Calculated properties

| Compound | Case | Theory | Remark | Initial-state Zn 1s core-level binding energy shift relative to the Zn average in the defect-free film [eV] | Initial-state ΔBE(Zn 1s) vs. the same atom without the defect [eV] |
|---|---|---|---|---|---|
| InGaZnO<sub>4</sub> (amorphous) | Zn atom (bonded to 4 O; 2.61 Å from the defect) at interstitial H (charge -1; as H on metal; nearest metals Zn at 1.7 Å, Zn at 1.7 Å, Zn at 2.6 Å, Zn at 2.8 Å and Zn at 3.3 Å) | r2SCAN | not checked against measurements; a learned potential made the glass; usually not the lowest form at this charge; includes a lasting rearrangement of the glass; without the cell's charged background, about 0.2 eV higher per unit of positive charge; with the core hole its sign may differ | -0.18 | -0.11 |